DFT results

formula & symmetry & case & functional & remark & result \\
\hline
gallium nitride (GaN) & - & lithium-fluorine pair ($\mathrm{Li_{Ga}}$–$\mathrm{F_{i}}$), overall spin moment 0 μB when the defect charge is +1, 1 μB when it is 0 & HSE06 & the same atoms are lower as another defect; the spin is unsure; may be a broken-symmetry spin state & configuration coordinate displacement ΔQ for the +1/0 transition 2.75 amu^½ Å; largest atomic displacement between the +1 and 0 charge states 0.42 Å \\
hafnium silicate (HfSiO$_{4}$) & I4$_{1}$/amd & hafnium-site copper, overall spin moment 2 μB when the defect charge is -1, 1 μB when it is -2 & r2SCAN & - & configuration coordinate displacement ΔQ for the -1/-2 transition 2.73 amu^½ Å; largest atomic displacement between the -1 and -2 charge states 0.27 Å \\
silicon (Si) & - & silicon interstitial, total spin moment of 1 μB in the +1 charge state and 0 μB in the 0 charge state, with a metastable structure in the 0 charge state & r2SCAN & one charge is never the lowest (negative U) & configuration coordinate displacement ΔQ for the +1/0 transition 3.94 amu^½ Å; largest atomic displacement between the +1 and 0 charge states 0.69 Å \\
monoclinic hafnium oxide & - & barium-tantalum pair ($\mathrm{Ba_{Hf}}$–$\mathrm{Ta_{Hf}}$), overall spin moment 0 μB when the defect charge is -1, 1 μB when it is -2 & HISS & - & configuration coordinate displacement ΔQ for the -1/-2 transition 2.67 amu^½ Å; largest atomic displacement between the -1 and -2 charge states 0.27 Å \\
α-quartz germanium dioxide & - & germanium-site boron, overall spin moment 1 μB when the defect charge is 0, 0 μB when it is -1 & HISS & - & configuration coordinate displacement ΔQ for the 0/-1 transition 6.03 amu^½ Å; largest atomic displacement between the 0 and -1 charge states 0.69 Å \\
InGaZnO4 & P2/m & Si on Ga's site next to interstitial F, with its cations ordered, net spin 1 μB at charge +1 and 0 μB at charge 0, in a metastable form at charge 0 & HISS & the same atoms are lower as another defect & configuration coordinate displacement ΔQ for the +1/0 transition 7.77 amu^½ Å; largest atomic displacement between the +1 and 0 charge states 0.75 Å \\
Ga substituting for Si near the a-SiO$_{2}$/a-InGaZnO$_{4}$ interface & - & interface 1, depth 5.7 Å into a-SiO$_{2}$, 4 oxygen neighbors & HSE06 & one site in one model; involves a charge at which the stack's own anions bond to each other; this method missed its lab check; includes rebonding & configuration coordinate displacement ΔQ for the +1/0 transition 7.0 amu^½ Å \\
Ga on Si's site near the interface of SiO2 on the polar faces of Al0.25Ga0.75N & - & 1.8 Å into the amorphous SiO2 from interface 1, the metal face, (0001), of Al0.25Ga0.75N against SiO2, at a site bonded to 4 O & HSE06 & one site in one model; involves a charge at which the stack's own anions bond to each other; this method missed its lab check; includes rebonding & configuration coordinate displacement ΔQ for the +1/0 transition 5.0 amu^½ Å \\
vacant O site near the interface of the Al$_{2}$O$_{3}$/SiO$_{2}$ stack on the (001) face of Si & - & interface 4 between the lower (001) face of Si and amorphous SiO$_{2}$, 0.9 Å into the SiO$_{2}$, 2 Si nearest neighbours & HSE06 & one site in one model; one charge is only metastable; includes a wider rearrangement of the stack; this method missed its lab check; includes rebonding & configuration coordinate displacement ΔQ for the +2/0 transition 21.9 amu^½ Å \\
rutile TiO2 & P42/mnm & Ni on Ti's site, net spin 1 μB at charge +1 and 0 μB at charge 0 & DD-r2SCAN & one charge is never the lowest (negative U); the spin is unsure; the same atoms are lower as another defect; depends on the cell's size & configuration coordinate displacement ΔQ for the +1/0 transition 3.26 amu^½ Å; largest atomic displacement between the +1 and 0 charge states 0.28 Å \\
hexagonal La2O3 & P-3m1 & Fe on La's site, net spin 6 μB at charge +3 and 7 μB at charge +2, in a metastable form at charge +3 & HSE06 & the same atoms are lower as another defect; may be a broken-symmetry spin state & configuration coordinate displacement ΔQ for the +3/+2 transition 3.40 amu^½ Å; largest atomic displacement between the +3 and +2 charge states 0.14 Å \\
near-interfacial In vacancy in the Al$_{2}$O$_{3}$/In$_{0.5}$Ga$_{0.5}$As(001) heterostructure (As-terminated substrate) & - & distance 8.4 Å into In$_{0.5}$Ga$_{0.5}$As from interface 2, As-terminated (001) lower face of In$_{0.5}$Ga$_{0.5}$As meeting Al$_{2}$O$_{3}$, site coordinated by 4 As & HSE06 & one site in one model; the defect moves or rebonds away from this site; not converged with the cell's size; this method missed its lab check; includes rebonding & configuration coordinate displacement ΔQ for the +1/-2 transition 23.7 amu^½ Å \\
O_i near the Al$_{2}$SiO$_{5}$/GaN(0001) interface & - & 0.4 Å into the amorphous Al2SiO5 from interface 2, the N face, (000-1), of GaN against Al2SiO5, bonded to 1 H + 1 N at charge 0, bonded to 2 Al at charge -2 & HSE06 & one site in one model; includes a wider rearrangement of the stack; the defect moves or rebonds away from this site; this method missed its lab check; includes rebonding & configuration coordinate displacement ΔQ for the 0/-2 transition 17.4 amu^½ Å \\
H_i in the interfacial region of GeO$_{2}$ on Ge(001) & - & depth of 0.3 Å in amorphous GeO$_{2}$ from interface 1, 1 O neighbor(s) in charge state +1, 1 Ge neighbor(s) in charge state -1 & HSE06 & one site in one model; includes a wider rearrangement of the stack; this method missed its lab check; includes rebonding & configuration coordinate displacement ΔQ for the +1/-1 transition 17.2 amu^½ Å \\
α-quartz SiO2 & P3221 & F on O's site next to a vacancy of O, net spin 0 μB at charge +3 and 1 μB at charge +2, in a metastable form at charge +3 & DD-r2SCAN & one charge is never the lowest (negative U); the pair isn't bound at some charges; an unsure charge correction & configuration coordinate displacement ΔQ for the +3/+2 transition 5.69 amu^½ Å; largest atomic displacement between the +3 and +2 charge states 0.82 Å \\
oxygen interstitial near the heterointerface of an amorphous La$_{2}$O$_{3}$ film on amorphous SiO$_{2}$ & - & in a-SiO$_{2}$, 4.8 Å from interface 2, nearest neighbours 1 O + 1 Si (q = 0) and 2 Si (q = -2) & HSE06 & one site in one model; a metastable level; this method missed its lab check; includes rebonding & configuration coordinate displacement ΔQ for the 0/-1 transition 5.9 amu^½ Å \\
gallium phosphide (GaP) & - & vacancy on the phosphorus sublattice, overall spin moment 0 μB when the defect charge is -1, 1 μB when it is -2 & r2SCAN & one charge is never the lowest (negative U) & configuration coordinate displacement ΔQ for the -1/-2 transition 3.48 amu^½ Å; largest atomic displacement between the -1 and -2 charge states 0.19 Å \\
Si on Ga's site near the interface of SiO2 on the polar faces of GaN & - & 3.3 Å into the GaN from interface 1, the Ga face, (0001), of GaN against SiO2, at a site bonded to 4 N & HSE06 & one site in one model; one charge is only metastable; this method missed its lab check; includes rebonding & configuration coordinate displacement ΔQ for the 0/-1 transition 3.3 amu^½ Å \\
O_i near the Al$_{2}$O$_{3}$/GaN(0001) interface & - & 0.1 Å into the amorphous Al2O3 from interface 2, the N face, (000-1), of GaN against Al2O3, bonded to 3 Al at charge 0, bonded to 3 Al at charge -2 & HSE06 & one site in one model; includes a wider rearrangement of the stack; the defect moves or rebonds away from this site; not converged with the cell's size; its depth differs with its charge; this method missed its lab check; includes rebonding & configuration coordinate displacement ΔQ for the 0/-2 transition 19.0 amu^½ Å \\
monoclinic gallium oxide & - & hafnium-vacancy pair ($\mathrm{Hf_{Ga}}$–$\mathrm{V_{O}}$), on the 6-fold O-coordinated Ga site (mean Ga–O 2.00 Å) and the 4-fold Ga-coordinated O site (mean O–Ga 2.01 Å), magnetic moment 1 μB in the +2 charge state and 0 μB in the +1 state, metastable configuration for charges +2 and +1 & r2SCAN & one charge is never the lowest (negative U); the pair isn't bound at some charges & configuration coordinate displacement ΔQ for the +2/+1 transition 3.68 amu^½ Å; largest atomic displacement between the +2 and +1 charge states 0.31 Å \\
near-interfacial O vacancy in the Al$_{2}$O$_{3}$/InP(001) heterostructure (In-terminated substrate) & - & 5.8 Å into the amorphous Al2O3 from interface 1, the upper cation-terminated (001) face of InP against Al2O3, at a site bonded to 3 Al & HSE06 & one site in one model; one charge is only metastable; this method missed its lab check; includes rebonding & configuration coordinate displacement ΔQ for the +1/0 transition 12.1 amu^½ Å \\
cubic scandium oxide & - & scandium-site magnesium, Sc site, CN = 6 (O), d$_{avg}$ = 2.12 Å, M = 1 μB (q = 0), 0 μB (q = -1), metastable at q = 0 & HSE06 & the same atoms are lower as another defect & configuration coordinate displacement ΔQ for the 0/-1 transition 2.12 amu^½ Å; largest atomic displacement between the 0 and -1 charge states 0.22 Å \\
HZO (HfZrO$_{4}$) & Pc & hafnium-site silicon, total spin moment of 0 μB in the 0 charge state and 1 μB in the -1 charge state, with a metastable structure in the -1 charge state & HISS & it has rearranged away from the named sites & configuration coordinate displacement ΔQ for the 0/-1 transition 1.69 amu^½ Å; largest atomic displacement between the 0 and -1 charge states 0.14 Å \\
bixbyite indium oxide & - & indium-site silver, In site in a shell of 6 O, mean radius 2.18 Å, charge states +2 and +1 with net moments of 0 μB and 1 μB respectively & DD-r2SCAN & - & configuration coordinate displacement ΔQ for the +2/+1 transition 1.99 amu^½ Å; largest atomic displacement between the +2 and +1 charge states 0.23 Å \\